First-principles data

[r2SCAN+rVV10] GaSiO₃ (P-31m): mass per unit volume = 4.27 g/cm3, ΔE vs. competing phases = 43 meV per atom, cohesive energy E_c = 5.79 eV/atom
[DFT-PBEsol] orthorhombic RuB₂: mass per unit volume = 7.68 g/cm3, ΔE vs. competing phases = -14 meV per atom, D(E_F) = 0.20 per eV per atom [experiment: density = 7.567 g/cm³ (X-ray)]
[DFT-PBEsol] L12 YIn₃: mass per unit volume = 7.56 g/cm3, ΔE vs. competing phases = -92 meV per atom, D(E_F) = 0.50 per eV per atom
[DFT-r2SCAN] ZrMoN (P4/nmm): mass per unit volume = 8.31 g/cm3, ΔE vs. competing phases = 12 meV per atom, cohesive energy E_c = 6.66 eV/atom, D(E_F) = 0.16 per eV per atom
[DFT-r2SCAN] orthorhombic MgGeN₂ (Pna2₁): mass per unit volume = 4.41 g/cm3, ΔE vs. competing phases = -257 meV per atom, cohesive energy E_c = 4.51 eV/atom [experiment: density = 4.41 g/cm³ (X-ray density, X-ray powder diffraction)]
[DFT-r2SCAN] InGeO₂ (R-3m): mass per unit volume = 6.26 g/cm3, ΔE vs. competing phases = 277 meV per atom, cohesive energy E_c = 4.21 eV/atom, D(E_F) = 0.12 per eV per atom
[DFT-r2SCAN] Heusler Co₂ZrAl: mass per unit volume = 6.98 g/cm3, ΔE vs. competing phases = -86 meV per atom, cohesive energy E_c = 5.20 eV/atom, D(E_F) = 0.24 per eV per atom
[r2SCAN0] Ba₇Sr₈LuO₂(O₂)₁₅ (P1): mass per unit volume = 5.32 g/cm3, ΔE vs. competing phases = 66 meV per atom
[r2SCAN+U] Cu2NiTeO6 (I212121): mass per unit volume = 6.24 g/cm3, ΔE vs. competing phases = 21 meV per atom
[DFT-r2SCAN] LiBSe₂ (I-42d): mass per unit volume = 4.10 g/cm3, ΔE vs. competing phases = 10 meV per atom, cohesive energy E_c = 3.87 eV/atom
[DFT-r2SCAN] Hf₄CoN₂ (Cmcm): mass per unit volume = 13.20 g/cm3, ΔE vs. competing phases = -3 meV per atom, cohesive energy E_c = 6.95 eV/atom, D(E_F) = 0.36 per eV per atom
[DFT-r2SCAN] Tm₂SnTe (I4₁/amd): mass per unit volume = 8.46 g/cm3, ΔE vs. competing phases = -6 meV per atom, D(E_F) = 0.14 per eV per atom
[r2SCAN+rVV10] La₂CoGaO₆ (R-3): mass per unit volume = 7.42 g/cm3, ΔE vs. competing phases = -10 meV per atom, cohesive energy E_c = 6.20 eV/atom
[r2SCAN+rVV10] Ba₂SiSe₄ (P2₁/m): mass per unit volume = 4.89 g/cm3, ΔE vs. competing phases = -83 meV per atom, cohesive energy E_c = 4.59 eV/atom [experiment: density = 4.9 g/cm³ (monoclinic, calculated from X-ray cell)]
[DFT-r2SCAN] scheelite-type SrWO₄: mass per unit volume = 6.33 g/cm3, ΔE vs. competing phases = -122 meV per atom, cohesive energy E_c = 6.41 eV/atom [experiment: density = 6.354 g/cm³ (scheelite)]
[HSEsol] Sr₈Ca₁₅MnSb₁₆ (Cm): mass per unit volume = 3.92 g/cm3
[DFT-r2SCAN] Zr₈N₅ (P-4m2): mass per unit volume = 6.82 g/cm3, ΔE vs. competing phases = 31 meV per atom, cohesive energy E_c = 6.86 eV/atom, D(E_F) = 0.43 per eV per atom
[r2SCAN+rVV10] In16O24F (R-3), no spin: mass per unit volume = 7.10 g/cm3, cohesive energy E_c = 4.58 eV/atom, D(E_F) = 0.456 per eV per atom
[r2SCAN+rVV10] pyrite-type ZnSe2 (Pa-3): mass per unit volume = 6.01 g/cm3, ΔE vs. competing phases = 107 meV per atom, cohesive energy E_c = 2.81 eV/atom
[DFT-r2SCAN] ErMn₆Sn₆ (P6/mmm): mass per unit volume = 8.06 g/cm3, ΔE vs. competing phases = 1 meV per atom, D(E_F) = 0.52 per eV per atom
[rev-vdW-DF2] Bi₄Te₅S (Cm): mass per unit volume = 7.46 g/cm3, ΔE vs. competing phases = 27 meV per atom
[r2SCAN+rVV10] Cs₂SnTe₄ (Pnma): mass per unit volume = 5.09 g/cm3, ΔE vs. competing phases = -9 meV per atom, cohesive energy E_c = 2.90 eV/atom [experiment: Cs2SnTe4 (orthorhombic): density = 5.04 g/cm³ (single crystal, calculated from lattice parameters, X-ray)]
[r2SCAN+rVV10] BiSb2Te3 (P-3m1): mass per unit volume = 6.92 g/cm3, ΔE vs. competing phases = 7 meV per atom, cohesive energy E_c = 2.74 eV/atom, D(E_F) = 0.02 per eV per atom
[r2SCAN+rVV10] Sc2GeO5 (C2/c): mass per unit volume = 4.00 g/cm3, ΔE vs. competing phases = 15 meV per atom, cohesive energy E_c = 6.51 eV/atom